{"compound": "barium bromide Ba₂Br₅", "space_group": "Ibam", "method": "optPBE-vdW", "electronic DOS in a window of about ±0.4 eV centered on the Fermi energy [states/eV per atom]": 0.235}
{"compound": "Zr₃Ti₂Cu intermetallic", "space_group": "P4/mmm", "method": "PBEsol", "electronic DOS in a window of about ±0.4 eV centered on the Fermi energy [states/eV per atom]": 1.169, "highest phonon frequency at q = 0 for the cell used in the calculation [cm-1]": 233.1}
{"compound": "PbSnC₂Si₈", "space_group": "P1", "method": "LDA", "electronic DOS in a window of about ±0.4 eV centered on the Fermi energy [states/eV per atom]": 0.151}
{"compound": "PbSnC₃Si₃", "space_group": "Pm", "method": "HSE12s", "electronic DOS in a window of about ±0.4 eV centered on the Fermi energy [states/eV per atom]": 0.182, "Voigt–Reuss–Hill shear modulus [GPa]": 40.89, "modulus of elasticity (Hill average) [GPa]": 100.4, "highest phonon frequency at q = 0 for the cell used in the calculation [cm-1]": 902.4, "Poisson's ratio (Voigt–Reuss–Hill average)": 0.227, "longitudinal sound velocity vl (polycrystalline) [km s⁻¹]": 4.440}